First-principles data

Q: What does r2SCAN meta-GGA give for the V<sub>Si</sub>–H<sub>i</sub> complex in sinoite (Si<sub>2</sub>N<sub>2</sub>O) (charge -3, C1 symmetry, atom: the defect's H, with 1 O as neighbours)?
A: The distance H···N (to the nearest acceptor that the O-H faces) is 1.92 Å, the distance O···N (to the nearest acceptor that the O-H faces) is 2.85 Å and the angle O-H···N (to the nearest acceptor that the O-H faces) is 154 degrees.

Task: estimate the GGA-PBEsol result for N on B's site next to interstitial H in h-BN in P63/mmc (at the measured lattice, charge +1, C3v symmetry).
Answer: distance H···N (to the nearest acceptor that the defect's H faces) 1.783 Å and bond length N-H (at the defect) 1.075 Å